- orthorhombic AuCs3IBr in Imm2, no. 44: WC (remark: doubtful: it includes the strain energy of another functional's geometry) energy of mixing from Cs3AuI2 and Cs3AuBr2 in the Immm structure 3.493 meV/atom